Simulation summary

1. HfO₂ + 6.25 at.% Ba (cation basis), orthorhombic Pbca, antipolar, with 3.12% of O sites empty to balance the dopant charge, film constrained in plane to the (001) net of the polar phase, biaxially strained by 0%, own lowest-energy orientation, alloy modeled by one Hf₃₀Ba₂O₆₂ SQS: DFT-PBEsol (remark: not checked against measurements) shortest lattice parameter of the pseudocubic cell 5.016 angstrom, intermediate pseudocubic lattice parameter 5.100 angstrom, longest pseudocubic lattice constant 5.273 angstrom
2. polar orthorhombic HfO₂ (space group 29) with cation-site Sc at 12.5% and compensating O vacancies on 3.12% of the O sublattice, film constrained in plane to the (001) net of the polar phase, biaxially strained by 0%, own lowest-energy orientation, alloy modeled by one Hf₂₈Sc₄O₆₂ SQS: DFT-r2SCAN (remark: not checked against measurements) shortest lattice parameter of the pseudocubic cell 5.041 angstrom, intermediate pseudocubic lattice parameter 5.070 angstrom, longest pseudocubic lattice constant 5.220 angstrom
3. Ga:Hf₀.₇₅Zr₀.₂₅O₂ in the non-polar Pbcn phase, with Ga on 12.5% of cation sites and compensating V_O on 3.12% of O sites, fully relaxed Hf₂₁Zr₇Ga₄O₆₂ supercell, one special quasi-random structure: DFT-PBEsol (remark: not checked against measurements) shortest lattice parameter of the pseudocubic cell 4.925 angstrom, intermediate pseudocubic lattice parameter 5.169 angstrom, longest pseudocubic lattice constant 5.627 angstrom
4. antipolar orthorhombic (Pbca) Hf0.5Zr0.5O2 with uncompensated vacancies on 1.56% of the O sites, clamped to the polar phase's (111) plane at -2% biaxial strain, in its own lowest orientation, one quasi-random Hf16Zr16O63 cell: r2SCAN+rVV10 (remark: not checked against measurements) shortest lattice parameter of the pseudocubic cell 4.983 angstrom, intermediate pseudocubic lattice parameter 5.020 angstrom, longest pseudocubic lattice constant 5.201 angstrom
5. Al,H-codoped monoclinic ZrO₂ (P21/c) with Al on 6.25% of cation sites and H on 3.12% of anion sites, fully relaxed Zr₃₀Al₂O₆₂H₂ supercell, one special quasi-random structure: DFT-r2SCAN (remark: not checked against measurements) shortest lattice parameter of the pseudocubic cell 5.157 angstrom, intermediate pseudocubic lattice parameter 5.180 angstrom, longest pseudocubic lattice constant 5.318 angstrom
6. non-polar orthorhombic (Pbcn) HfO2 with Sc on 3.12% of the cation sites and P on 3.12% of the cation sites, stress-free, one quasi-random Hf30ScPO64 cell: DFT-PBEsol (remark: not checked against measurements) shortest lattice parameter of the pseudocubic cell 4.902 angstrom, intermediate pseudocubic lattice parameter 5.157 angstrom, longest pseudocubic lattice constant 5.708 angstrom
7. t-Hf₀.₂₅Zr₀.₇₅O₂:Al (P42/nmc) with 6.25% Al on the cation sublattice and 1.56% charge-compensating V_O on the O sublattice, fully relaxed Zr₂₃Hf₇Al₂O₆₃ supercell, one special quasi-random structure: DFT (LDA) (remark: not checked against measurements) shortest lattice parameter of the pseudocubic cell 5.008 angstrom, intermediate pseudocubic lattice parameter 5.010 angstrom, longest pseudocubic lattice constant 5.097 angstrom
8. monoclinic (P21/c) ZrO2 with Tm on 6.25% of the cation sites and compensating vacancies on 1.56% of the O sites, stress-free, one quasi-random Zr30Tm2O63 cell: DFT (LDA) (remark: not checked against measurements) shortest lattice parameter of the pseudocubic cell 5.103 angstrom, intermediate pseudocubic lattice parameter 5.189 angstrom, longest pseudocubic lattice constant 5.254 angstrom
9. antipolar orthorhombic Hf₀.₅Zr₀.₅O₂ (Pbca) with 3.12% of the cations replaced by Al and 1.56% of the anions by H, fully relaxed Zr₁₆Hf₁₅AlO₆₃H supercell, one special quasi-random structure: DFT (LDA) (remark: not checked against measurements) shortest lattice parameter of the pseudocubic cell 4.959 angstrom, intermediate pseudocubic lattice parameter 5.000 angstrom, longest pseudocubic lattice constant 5.179 angstrom
10. Hf₀.₅Zr₀.₅O₂, antipolar o-phase (Pbca), Si on 6.25% of cation sites, 1.56% of O sites vacant and uncompensated, fully relaxed Hf₁₅Zr₁₅Si₂O₆₃ supercell, one special quasi-random structure: DFT-PBEsol (remark: not checked against measurements) shortest lattice parameter of the pseudocubic cell 4.991 angstrom, intermediate pseudocubic lattice parameter 5.045 angstrom, longest pseudocubic lattice constant 5.190 angstrom
11. monoclinic ZrO₂, space group P21/c, with Ba on 6.25% and Nb on 12.5% of cation sites, fully relaxed Zr₂₆Nb₄Ba₂O₆₄ supercell, one special quasi-random structure: DFT (LDA) (remark: not checked against measurements) shortest lattice parameter of the pseudocubic cell 5.122 angstrom, intermediate pseudocubic lattice parameter 5.202 angstrom, longest pseudocubic lattice constant 5.239 angstrom
12. antipolar orthorhombic (Pbca) ZrO2 with uncompensated vacancies on 1.56% of the O sites, clamped to the polar phase's (111) plane at 0% biaxial strain, in its own lowest orientation, Zr32O63 cell: r2SCAN+rVV10 (remark: not checked against measurements) shortest lattice parameter of the pseudocubic cell 5.043 angstrom, intermediate pseudocubic lattice parameter 5.074 angstrom, longest pseudocubic lattice constant 5.265 angstrom
13. Y,H-codoped monoclinic ZrO₂ (P21/c) with Y on 3.12% of cation sites and H on 1.56% of anion sites, fully relaxed Zr₃₁YO₆₃H supercell, one special quasi-random structure: DFT-HSE06 (remark: not checked against measurements) shortest lattice parameter of the pseudocubic cell 5.159 angstrom, intermediate pseudocubic lattice parameter 5.199 angstrom, longest pseudocubic lattice constant 5.330 angstrom
14. non-polar orthorhombic (Pbcn) HfO2 with Y on 6.25% of the cation sites and compensating vacancies on 1.56% of the O sites, clamped to the polar phase's (111) plane at +3% biaxial strain, in its own lowest orientation, one quasi-random Hf30Y2O63 cell: DFT-r2SCAN (remark: not checked against measurements) shortest lattice parameter of the pseudocubic cell 5.055 angstrom, intermediate pseudocubic lattice parameter 5.234 angstrom, longest pseudocubic lattice constant 5.575 angstrom
15. tetragonal (P42/nmc) Hf0.75Zr0.25O2 with Y on 12.5% of the cation sites and compensating vacancies on 3.12% of the O sites, stress-free, one quasi-random Hf21Zr7Y4O62 cell: r2SCAN+rVV10 shortest lattice parameter of the pseudocubic cell 5.100 angstrom, intermediate pseudocubic lattice parameter 5.101 angstrom, longest pseudocubic lattice constant 5.132 angstrom
16. polar orthorhombic HfO₂ (space group 29) with cation-site Be at 3.12% and compensating O vacancies on 1.56% of the O sublattice, film constrained in plane to the (111) net of the polar phase, biaxially strained by 0%, own lowest-energy orientation, alloy modeled by one Hf₃₁BeO₆₃ SQS: DFT-PBEsol (remark: not checked against measurements) shortest lattice parameter of the pseudocubic cell 5.023 angstrom, intermediate pseudocubic lattice parameter 5.030 angstrom, longest pseudocubic lattice constant 5.236 angstrom
17. V,N-codoped t-ZrO₂ (P42/nmc) with 6.25% V on the cation sublattice and 3.12% N on the anion sublattice, fully relaxed Zr₃₀V₂O₆₂N₂ supercell, one special quasi-random structure: DFT-HSE06 (remark: not checked against measurements) shortest lattice parameter of the pseudocubic cell 5.068 angstrom, intermediate pseudocubic lattice parameter 5.071 angstrom, longest pseudocubic lattice constant 5.221 angstrom
18. non-polar orthorhombic (Pbcn) Hf0.75Zr0.25O2 with Ge on 6.25% of the cation sites, stress-free, one quasi-random Hf23Zr7Ge2O64 cell: DFT-r2SCAN (remark: not checked against measurements) shortest lattice parameter of the pseudocubic cell 4.900 angstrom, intermediate pseudocubic lattice parameter 5.187 angstrom, longest pseudocubic lattice constant 5.690 angstrom
19. polar orthorhombic (Pca21) ZrO2 with Sr on 6.25% of the cation sites and compensating vacancies on 3.12% of the O sites, clamped to the polar phase's (111) plane at -2% biaxial strain, in its own lowest orientation, one quasi-random Zr30Sr2O62 cell: DFT-PBEsol (remark: not checked against measurements) shortest lattice parameter of the pseudocubic cell 5.036 angstrom, intermediate pseudocubic lattice parameter 5.104 angstrom, longest pseudocubic lattice constant 5.238 angstrom
20. Mg-doped t-ZrO₂ (P42/nmc) with 3.12% cation substitution, 1.56% charge-compensating and 3.12% uncompensated O vacancies per O site, fully relaxed Zr₃₁MgO₆₁ supercell, one special quasi-random structure: DFT-HSE06 (remark: not checked against measurements) shortest lattice parameter of the pseudocubic cell 5.073 angstrom, intermediate pseudocubic lattice parameter 5.073 angstrom, longest pseudocubic lattice constant 5.188 angstrom
21. Pbca-Hf₀.₅Zr₀.₅O₂ (antipolar orthorhombic polymorph), film constrained in plane to the (011) net of the polar phase, biaxially strained by -2%, own lowest-energy orientation, alloy modeled by one Hf₁₆Zr₁₆O₆₄ SQS: r2SCAN+rVV10 (remark: not checked against measurements) shortest lattice parameter of the pseudocubic cell 5.018 angstrom, intermediate pseudocubic lattice parameter 5.056 angstrom, longest pseudocubic lattice constant 5.145 angstrom
22. non-polar orthorhombic (Pbcn) Hf0.5Zr0.5O2 with C on 3.12% of the anion sites and compensating vacancies on 3.12% of the O sites, fully relaxed Hf₁₆Zr₁₆C₂O₆₀ supercell, one special quasi-random structure: DFT-PBEsol (remark: not checked against measurements) shortest lattice parameter of the pseudocubic cell 4.952 angstrom, intermediate pseudocubic lattice parameter 5.177 angstrom, longest pseudocubic lattice constant 5.655 angstrom
23. antipolar o-HfO₂ (Pbca) with 9.38% of cation sites occupied by Al and 9.38% by V, fully relaxed Hf₂₆Al₃V₃O₆₄ supercell, one special quasi-random structure: r2SCAN+rVV10 (remark: not checked against measurements) shortest lattice parameter of the pseudocubic cell 4.941 angstrom, intermediate pseudocubic lattice parameter 5.025 angstrom, longest pseudocubic lattice constant 5.176 angstrom
24. HfO₂ + 12.5 at.% Gd (cation basis), orthorhombic Pbca, antipolar, with 3.12% of O sites empty to balance the dopant charge, film constrained in plane to the (001) net of the polar phase, biaxially strained by +2%, own lowest-energy orientation, alloy modeled by one Hf₂₈Gd₄O₆₂ SQS: DFT (LDA) (remark: not checked against measurements) shortest lattice parameter of the pseudocubic cell 4.942 angstrom, intermediate pseudocubic lattice parameter 5.124 angstrom, longest pseudocubic lattice constant 5.302 angstrom